Simulation summary

formula  symmetry  theory  ⟨ħω_p⟩ [eV]
orthorhombic ordered Zr₀.₅Ti₀.₅  Pmma, No. 51  PBEsol, from the Fermi surface  3.81
monoclinic Sc₃SeS₃  Cm, No. 8  r2SCAN, from the Fermi surface  3.09